Computed values

formula & case & theory & remark & E$_{seg}$ relative to a substitutional site in bulk Ir (negative if bound) [eV] \\
\hline
Mn located at the Σ5 (001) twist grain boundary of fcc Ir & solute on the most highly compressed Ir site, 0.74 nm² of boundary per solute atom & r2SCAN & this method missed its lab check & -0.07 \\